Calculated properties

r2SCAN run on NiSnO2 (#194) (remark: not the ground state) finished: V/N = 12.6 Å3/atom
MACE-MPA-0 (machine-learned potential) run on Ca2SrZr2O7 (I4/mmm) finished: V/N = 14.8 Å3/atom
HSE06 run on Mn2FeNi (#25), at p = 2 GPa finished: mean density of states in a window of roughly ±0.2 eV centred on EF = 0.529 states/eV per atom, mean magnitude of the group velocity on the Fermi surface = 4.039 10⁵ m/s
HSE06 run on Ca2Pd2Zn (#12) finished: mean density of states in a window of roughly ±0.4 eV centred on EF = 0.335 states/eV per atom
PBEsol run on VRh2Ga (#225) finished: lowest optical phonon frequency at Γ (imaginary shown as negative) = 138.7 1/cm
PBEsol run on MgTlBi (#216) finished: isotropic Poisson ratio (VRH) = 0.306, longitudinal acoustic velocity (polycrystalline average) = 2.703 km/s, shear sound speed (polycrystalline) = 1.428 km/s, Debye temperature from elastic wave velocities = 154.1 K
BEEF-vdW run on Si4C3Ge (#215), +1% biaxial strain in (001), no Poisson relaxation finished: calculated band gap = 0.00 eV
r2SCAN run on GeC (#166), -0.5% biaxial strain parallel to (0001) finished: lattice parameter a = 3.212 angstrom, c-axis lattice parameter = 16.41 angstrom, ρ = 5.751 g/cm³, mean NN distance = 1.782 angstrom, shortest bond length from Ge to its first coordination sphere = 1.990 angstrom, maximum distance from Ge to its first-shell neighbors = 1.990 angstrom
r2SCAN run on NiPt5Fe2 (#139), -2.4% biaxial strain parallel to (001) finished: lattice parameter a = 5.348 angstrom, c-axis lattice parameter = 7.767 angstrom, ρ = 17.13 g/cm³, mean NN distance = 2.674 angstrom, shortest bond length from Ni to its first coordination sphere = 2.674 angstrom, maximum distance from Ni to its first-shell neighbors = 2.710 angstrom
MACE-MPA-0 (machine-learned potential) run on Na2ScSbSe4 (#10) finished: ΔHf = -1.12 eV per atom
PBEsol run on Zn3Al2S5Se (#146) finished: Debye temperature from elastic wave velocities = 333.9 K
PET-OMat-S (machine-learned potential) run on ScIrGa2 (#63), at p = 4.5 GPa finished: V/N = 16.5 Å3/atom
PBEsol run on GeSiO4 (#17) finished: ΔHf = -2.24 eV per atom
G0W0+BSE run on Cl (#14), at p = 1.5 GPa finished: binding energy Eb of the lowest-energy direct exciton = 1.531 eV, refractive index at 589 nm including excitonic effects = 2.109
HISS run on Ag2CdO4 (#88) finished: calculated minimum direct energy gap = 2.777 eV
PBEsol run on Ca2Co2Ge2C (#12) finished: Debye temperature from elastic wave velocities = 413.7 K
r2SCAN run on Nb6InSn (Pm-3), -1% uniaxial strain along [001] finished: ρ = 8.807 g/cm³, mean NN distance = 2.699 angstrom, shortest bond length from Sn to its first coordination sphere = 2.948 angstrom, maximum distance from Sn to its first-shell neighbors = 2.964 angstrom, average transverse strain = 0.411 %
PBEsol run on SrP3 (#12) finished: lowest optical phonon frequency at Γ (imaginary shown as negative) = 70.86 1/cm
MACE-MPA-0 (machine-learned potential) run on FeCo (#38) finished: lowest optical phonon frequency at Γ (imaginary shown as negative) = 62.41 1/cm
PET-MAD-S 1.6 (machine-learned potential) run on CsRbH2I4 (I422) finished: V/N = 40.1 Å3/atom
PBEsol run on Ca2Ag3 (Immm) finished: V/N = 23.5 Å3/atom
PBEsol+DMFT run on Ti2TaN3 (Immm) finished: largest lasting magnetic moment of any d shell in the paramagnetic regime = 0.109 μB, highest instantaneous on-site magnetic moment of the d electrons = 1.449 μB, mass enhancement m*/m = 1.156
SCAN run on Sn4HfS4Se6 (#156) finished: calculated minimum direct energy gap = 1.335 eV
r2SCAN run on Sc3InN4 (#65), +3% biaxial strain parallel to (001) finished: V/N = 12.3 Å3/atom
HISS run on Ni2PdInSn2 (#74) finished: mean density of states in a window of roughly ±0.4 eV centred on EF = 0.223 states/eV per atom, E_mix (ref. Ni3InSn2 and Pd3InSn2, both P6/mmm) = 25.89 meV per atom
HSE06 run on CaB2TiO6 (#167) finished: calculated band gap = 5.03 eV
GW (G₀W₀@HSE06) run on LiNbO2 (P63/mmc), -3% uniaxial strain along [11-20] finished: calculated minimum direct energy gap = 2.533 eV
r2SCAN run on Sc2AlF9 (#164), -0.8% biaxial strain parallel to (0001) (remark: without LO-TO splitting) finished: highest Γ-point phonon frequency = 707 1/cm
r2SCAN run on BNbO4 (#216), +2% biaxial strain in (001), no Poisson relaxation finished: low-frequency dielectric constant = 6.0
vdW-DF run on PoSe2 (#12) finished: bulk modulus K = 18 GPa
rigid-ion Morse (force field) run on Al2O3 (#160), +3% biaxial strain parallel to (0001) finished: strain-induced change in total energy = 24.14 meV per atom, ⟨σ∥⟩ (tension positive) = 13.83 GPa
HSE06 run on cubic Mn2FeGa, -3% biaxial strain parallel to (001) finished: calculated band gap = 0.00 eV